Computed values

When MoCl* → Mo* + Cl* on Mo(111) is calculated with RPBE//rev-vdW-DF2, the barrier height from the adsorbed reactant to the transition state is 0.52 eV.

We ran rev-vdW-DF2 on the surface reaction Rh(acac)2(ads) → Rh(acac)(ads) + acac(ads) on Rh(211) (acac: acetylacetonate) (remark: this method missed its lab check) and found that its barrier height from the adsorbed reactant to the transition state is 0.42 eV.

When the elementary step H$_{2}$* → 2H* on Ru(0001) in the presence of 2.5 acac* per nm² (1.59 nm² cell, acac: acetylacetonate) is calculated with r2SCAN+rVV10//rev-vdW-DF2 (remark: the same calculation in rev-vdW-DF2 missed its lab check on clean surfaces' barriers), the barrier height from the adsorbed reactant to the transition state is 0.01 eV, the activation barrier for the back reaction starting from separately adsorbed products is 0.73 eV and the transition-state energy relative to the gas-phase reactant is -0.56 eV.